Calculated properties

Formula	System	Theory	Remark	Result
B4 zinc oxide	Sb_Zn, charge state +3, free-carrier scattering neglected, defect concentration 1 × 10²⁰ cm⁻³, directionally averaged	HSE06 (partly with r2SCAN force constants) + T-matrix and Boltzmann transport	the same calculation in r2SCAN missed its lab check on dopants that give free carriers; the defect's scattering is probably a little low; the change in the bonds probably reaches beyond the atoms calculated	lattice thermal conductivity at 300 K (with only the defect's force-constant change) 29.6 W/(m K)
excess Ru atom in non-crystalline HfO2	q = +2, average of the lowest-energy sites of the cells	r2SCAN	a learned potential made the glass	Bader charge of Ru 1.09 e; net spin moment 0 μB
gas-phase abstraction MoHCp(CO)3 + H → MoCp(CO)3 + H2	-	PW6B95-D3(BJ)//ωB97X-D3(BJ)	the same calculation in ωB97M-V missed its lab check on transition metals' reaction enthalpies	reaction enthalpy at 298 K -149.7 kJ/mol
freestanding (001)-oriented HfO2 thin film 6 cation layers thick, cut from the ferroelectric orthorhombic Pca2_1 phase	polar along c, 2 O removed from each face per 26 Å² cell and 2 F added per O removed, polarity labels refer to the as-cut slab	r2SCAN+rVV10	not checked against measurements; the film left that phase as it relaxed, and what it became depends on the search; rough, as the bare film leaves this phase	energy change from the bare film (per O replaced by 2 F, taking up HF and giving off H2O, negative if favorable) -2.717 eV
short-circuited MoN(0001)/Pca2_1-Hf0.5Zr0.5O2(111)/MoN(0001) heterostructure with each electrode terminated by its N plane	single-domain ordered-alloy film of 6 cation layers, abrupt interfaces, NiAs-type MoN coherently strained to the film, cubic fluorite as the polarization reference	r2SCAN+rVV10	not checked against measurements; the electrode is strained by up to 5.4%; an electrode reconstructed	out-of-plane zero-field polarization of the structure in the film's middle (counted from cubic fluorite) 27.0 μC/cm²; electric displacement field in the film's middle 26.0 μC/cm²; out-of-plane strain in the film's middle (relative to the bulk at the same in-plane lattice) 0.1 %
fluorinated MgO(111), with 13.1 bridging F per nm²	recoil ejection of MgF from the surface, kick along the outward normal to the group MgF as a whole with ligands that it shared with its neighbours, which has 3 Mg-O, 2 Mg-F and 2 F-Mg bonds to the surface and whose Mg lies 0.96 Å below the highest atom, 0.91 nm² cell at 0 K, one trajectory after a recoil of 14.01 eV	r2SCAN molecular dynamics	-	magnetic moment within the MgF's atomic spheres (at 6.94 fs) 0.00 μB; magnetic moment within the MgF's atomic spheres (at 14.3 fs) 0.00 μB; magnetic moment within the MgF's atomic spheres (at 21.82 fs) 0.00 μB; magnetic moment within the MgF's atomic spheres (at 29.54 fs) 0.00 μB; magnetic moment within the MgF's atomic spheres (at 37.98 fs) 0.00 μB; magnetic moment within the MgF's atomic spheres (at 47.43 fs) 0.00 μB
metal-ferroelectric-metal stack of (001)-oriented P4mm PbTiO3 and V(001) electrodes at zero bias	17 cation planes thick, ending in TiO2, bcc V strained to fit the film, abrupt single-domain model, at the interface that the polarization points toward	r2SCAN+rVV10	not checked against measurements; the electrode is strained by up to 7.9%	areal density of contacts from the film's O to the electrode's V 13.3 per nm²; shortest length of contacts from the film's O to the electrode's V 1.99 Å; mean length of contacts from the film's O to the electrode's V 1.99 Å; areal density of contacts from the film's Ti to the electrode's V 33.2 per nm²; shortest length of contacts from the film's Ti to the electrode's V 2.71 Å; mean length of contacts from the film's Ti to the electrode's V 2.85 Å
an isolated pair of neutral Kr and Lu atoms	lowest electronic state found, positive if the Lu end is positive	scalar-relativistic r2SCAN	-	dipole moment (2.4 Å apart) -3.86 D; dipole moment (2.6 Å apart) -2.82 D; dipole moment (2.8 Å apart) -2.34 D; dipole moment (3 Å apart) -1.89 D; dipole moment (3.25 Å apart) -1.35 D; dipole moment (3.5 Å apart) -0.92 D